First-principles data

Compound & Case & Method & Remark & per-cell infrared absorption intensity for light polarized normal to the surface [km/mol] \\
\hline
Ir(111) with no preadsorbed species & band of the O-H stretch of OH bonded to two Ir (one mode per cell) at the reacting site before the step OH* → O* + H* (earlier: OH is adsorbed alone), 1.0 nm² cell & r2SCAN+rVV10 & not checked against measurements & 7.5 \\
Q³ α-cristobalite SiO$_2$(101) surface (4.9 SiOH nm⁻²) & band of the Zn-O stretch of O bonded to Hf and Zn (the higher in wavenumber of 2 such; one mode per cell) at the reacting site after the step Hf-O-H* + ZnEt2 → Hf-O-ZnEt* + C2H6 (earlier: HfCl4 binds at O-H and loses Cl as HCl, then H2O replaces the grafted group's Cl with OH, releasing HCl (three times)), 1.6 nm² cell & r2SCAN+rVV10 & not checked against measurements; the product may have lower forms; less sure, as it couples to atoms that were held & 14 \\
Au(111) with no preadsorbed species & band of the antisymmetric C-H stretch of CH3 bonded to N (4 modes per cell) at the reacting site after the step SiMe3(NMe2) → SiMe3* + NMe2*, 1.2 nm² cell & PBEsol & not checked against measurements; the real surface's full reconstruction is left out; the product may have lower forms & 43 \\
NH$_2$/NH-terminated β-Si$_3$N$_4$(0001) (6.0 NH$_2$ nm⁻², 6.0 NH nm⁻²) & band of the Si-N stretch of NH2 bonded to Hf and Si (4 modes per cell) at the reacting site before the step N-HfCl(NH2)2* + NH3 → N-Hf(NH2)3* + HCl (earlier: HfCl4 binds at N-H and loses Cl as HCl, then NH3 replaces the grafted group's Cl with NH2, releasing HCl (twice)), 1.5 nm² cell & PBEsol & not checked against measurements; less sure, as it couples to atoms that were held & 16 \\